First-principles data

## Ti at the Σ9 (221)[1-10] symmetric tilt grain boundary in fcc Ir, substituting for Ir 0.6 Å from the boundary plane, one solute atom per 0.89 nm²
DFT-r2SCAN results
remark: this method missed its lab check
E_seg vs. substitutional solute in bulk Ir (E_seg < 0: segregation favored): 0.58 eV